DFT results

* intermetallic La$_{2}$Pt$_{3}$Zn$_{2}$ in Cmcm: r2SCAN calculated E$_{gap}$ 0.00 eV
* europium(II) selenide in Pm$\bar{3}$m: r2SCAN+rVV10 calculated E$_{gap}$ 0.00 eV; vs experiment: EuSe (NaCl structure, Fm-3m): band gap = 1.8 eV (4f7 to 4f6(5d6s) gap)
* RbK2CrH6 in Fm-3m: HSE06 calculated E$_{gap}$ 4.77 eV
* epsilon-iron(III) oxide-hydroxide: HSE06 calculated E$_{gap}$ 3.23 eV
* strontium calcium titanium oxide (Sr$_{2}$CaTi$_{3}$O$_{9}$) in Pm: HSE06 calculated E$_{gap}$ 3.71 eV
* sodium chromium neptunium selenide (Na$_{2}$CrNpSe$_{4}$) in P2/m: r2SCAN calculated E$_{gap}$ 0.00 eV
* AgIn$_{2}$Te$_{3}$At in Cm: HSE06 calculated E$_{gap}$ 1.10 eV
* KHg2MnBr8 in P-1: HSE06 calculated E$_{gap}$ 1.16 eV
* rubidium manganese chloride (Rb$_{3}$Mn$_{2}$Cl$_{7}$) in I4/mmm: HSE06 calculated E$_{gap}$ 5.45 eV
* Fr3(SO4)2 in C2/m: r2SCAN calculated E$_{gap}$ 0.26 eV
* thallium bismuth chloride (TlBiCl$_{4}$) in C2/c: HSE06 calculated E$_{gap}$ 4.04 eV
* strontium bismuth gold telluride (SrBiAuTe$_{3}$) in P2$_{1}$/m: HSE06 calculated E$_{gap}$ 1.05 eV
* sodium silver cobalt bromide (NaAgCoBr$_{4}$) in I$\bar{4}$: HSE06 calculated E$_{gap}$ 3.57 eV
* C$_{34}$H$_{30}$N$_{4}$O$_{12}$ in P$\bar{1}$: HSE06 calculated E$_{gap}$ 2.45 eV
* niobium molybdenum sulfide (NbMoS$_{4}$) in Pm: HSE06 calculated E$_{gap}$ 0.60 eV
* potassium silver plutonium telluride (K$_{2}$Ag$_{2}$PuTe$_{4}$) in C2/m: r2SCAN+rVV10 calculated E$_{gap}$ 0.11 eV
* intermetallic CoPt$_{2}$ in Cm: r2SCAN calculated E$_{gap}$ 0.00 eV
* C3H7NO2 in Pna21: r2SCAN+rVV10 calculated E$_{gap}$ 5.56 eV
* YbUSi$_{2}$O$_{7}$ in C2: HSE06 calculated E$_{gap}$ 0.28 eV
* gamma-cobalt(II) metavanadate in P$\bar{1}$: HSE06 calculated E$_{gap}$ 2.66 eV
* LiAg$_{2}$AsSe$_{4}$ in I$\bar{4}$: HSE06 calculated E$_{gap}$ 1.33 eV
* intermetallic RhAuZn in P6$_{3}$/mmc: HSE06 calculated E$_{gap}$ 0.00 eV
* cesium protactinium uranium sulfide (Cs$_{2}$PaUS$_{6}$) in Fm$\bar{3}$m: HSE06 calculated E$_{gap}$ 1.60 eV
* C11H10CrO3 in P21/m: HSE06 calculated E$_{gap}$ 4.08 eV
* Ag$_{2}$MnGeTe$_{4}$ in Pmn2$_{1}$: HSE06 calculated E$_{gap}$ 0.96 eV
* Ba$_{2}$SiS$_{8}$O$_{28}$ in P2$_{1}$/c: HSE06 calculated E$_{gap}$ 7.14 eV
* Tl$_{2}$CaGeBr$_{6}$ in R3: HSE06 calculated E$_{gap}$ 3.93 eV
* Ca$_{4}$Te$_{3}$I$_{2}$ in C2/m: r2SCAN+rVV10 calculated E$_{gap}$ 2.39 eV
* potassium beryllium oxide (K$_{2}$BeO$_{2}$) in P2$_{1}$/c: HSE06 calculated E$_{gap}$ 4.64 eV
* MoP3O9 in Cc: HSE06 calculated E$_{gap}$ 4.03 eV
* potassium calcium iron chloride (KCaFeCl$_{5}$) in C2/c: r2SCAN+U+rVV10 calculated E$_{gap}$ 3.03 eV
* ordered Zr$_{0.5}$Ti$_{0.5}$Cu in P4/mmm: r2SCAN calculated E$_{gap}$ 0.00 eV